First-principles data

hafnium oxide (Pbca, no. 61) / SevenNet-l3i5 (machine-learned potential) / formation energy -3.55 eV/atom; vs observed: HfO2 (phase not stated): formation enthalpy = -271.1 kcal/mol (298 K)
ordered InAs0.75P0.25 (P-43m, no. 215) / r2SCANh / theoretical band gap 0.53 eV
Ir3Pt (Pmmn), Au substituting for Pt, 12.5% Au / revPBE / density of states within about 0.4 eV of the Fermi level 1.086 states/eV per atom
AlB2-type scandium diboride (P6/mmm, no. 191), (11-20) slab, film thickness 9.4 Å / PET-OMat-S (machine-learned potential) / surface energy 2.85 J/m2
B2NP (R3m, no. 160), (11-20) slab, film thickness 4.3 Å / DFT-r2SCAN (remark: doubtful) / work function 5.57 eV
BaSbBr (Fdd2, no. 43), (010) slab, film thickness 5.1 Å / DFT-PBEsol / ionization energy 3.65 eV
CuPt-ordered GaP0.5As0.5, neutral antisite P on the Ga sublattice (next to 1 Ga and 3 P), 28-site supercell, all Δμ = 0 relative to the elemental phases / PET-OMat-S (machine-learned potential) / formation energy 1.80 eV
SnGe2 (P3m1, no. 156), (11-20) slab, 4.3 Å film with H-terminated surfaces / DFT-PBEsol / ionization energy 4.91 eV
NbSe2 (P63/mmc), neutral H interstitial, 24-atom cell / PBE+D3(BJ) / largest shift of a host atom 0.062 Å
ordered SnS1.25Te0.25Se0.5 (Pm, no. 6) / PET-OMAD-S (machine-learned potential) (remark: doubtful: it includes the strain energy of another functional's geometry) / energy of mixing from Sn4S5Se3 and Sn4S5Te3 in the Pm structure 1.877 meV/atom
silver bismuth sulfide (R-3m, no. 166) / DFT-PBEsol / lattice constant a 3.990 Å / lattice constant c 18.47 Å / density 7.452 g/cm³ / mean distance to the nearest neighbour 2.744 Å / shortest distance between two atoms 2.717 Å; vs observed: a = 4.07, c = 19.06 Å (β, matildite); AgBiS2 (phase not stated): density = 7.02 g/cm³ (300 K, X-ray density)
InGaSeTe (R3m), Br substituting for Se, under -2.4% of biaxial strain in the (0001) plane (on the ordered crystal's own axes), 1 in 7 / MACE-MPA-0+D3(BJ) (machine-learned potential) / substitution energy -0.21 eV
MgZn2O3 (I-4m2), Al substituting for Mg, under -2.4% of biaxial strain in the (001) plane, 1 in 5 / DFT-PBEsol / lattice constant a 3.160 Å / lattice constant c 13.98 Å / mean distance from the doped site to its 4 nearest neighbours 1.791 Å / change in volume per atom -0.117 %
AgCuZn3 (P3m1, no. 156), (11-20) slab, film thickness 6.4 Å / DFT (LDA) (remark: doubtful) / density of states within about 0.2 eV of the Fermi level 0.449 states/eV per atom
CrHfCN (Cm, no. 8), O replacing C, on 1 of 8 sublattice sites / DFT-PBE / lattice constant a 5.438 Å / lattice constant b 3.173 Å / lattice constant c 5.273 Å / mean distance from the doped site to its 6 nearest neighbours 2.300 Å / change in volume per atom 0.048 %
Zr3CN (R-3, no. 148), Sc replacing Zr, on 1 of 18 sublattice sites / DFT-PBEsol / density of states within about 0.4 eV of the Fermi level 0.608 states/eV per atom
ordered W0.375Mo0.625N (Cm, no. 8), neutral N vacancy (site 3 of 6), supercell size: 32 atoms / DFT-PBE / density of states within about 0.4 eV of the Fermi level 0.419 states/eV per atom
ordered InSe0.5S0.5 (P3m1, no. 156), freestanding sheet, layer count 4 / PBE+D4 / theoretical band gap 0.87 eV
Al2InGa3N6 (P31m) / DFT-PBE / mean electron effective mass 0.21 m_e
In2Al2SbPAs2 (Pm) / MACE-MPA-0 (machine-learned potential) / bulk modulus 61 GPa
MgTa2O6 (P42/mnm), Nb substituting for Ta, 1 in 8 / PET-MAD-S 1.6+D3(BJ) (machine-learned potential) / substitution energy 0.86 eV
HfSSe (P3m1, no. 156) / DFT (LDA) / hole mass (harmonic mean over directions) 0.255 m_e
SrCu2O3 (Pmmn, no. 59) / DFT-PBE / volume 13.7 Å³/atom
CuPt-ordered GaAs0.5Sb0.5, (11-20) slab, film thickness 8.5 Å / DFT-PBE / ionization energy 4.74 eV
ordered Hf0.2Zr0.8O2 (I4/m, no. 87) / PBE0@PBE / theoretical band gap 6.17 eV
TiTaSiGe (Pmm2, no. 25) / PET-OMAD-S (machine-learned potential) / formation energy -0.41 eV/atom
ScTaC2 (R-3m) / optB88-vdW / density of states within about 0.4 eV of the Fermi level 0.156 states/eV per atom
MnFeTe2 (P-3m1), (10-10) surface, 7.0 Å film / AM05 (remark: doubtful: it includes the strain energy of another functional's geometry) / surface energy 0.72 J/m2
NbMoS4 (P-6m2, no. 187), +3% biaxial strain in the (0001) plane / DFT-r2SCAN / density of states within about 0.4 eV of the Fermi level 0.366 states/eV per atom
ordered Al0.5Ga0.5P (Pmmn, no. 59), (001) slab, film thickness 14.4 Å / DFT-PBEsol / work function 4.93 eV
zirconium silicate (I-4m2, no. 119), (100) slab, film thickness 3.8 Å / rigid-ion Morse (force field) / surface energy 1.64 J/m2
Bi2Te2S, freestanding sheet / DFT-PBEsol / ionization energy 5.76 eV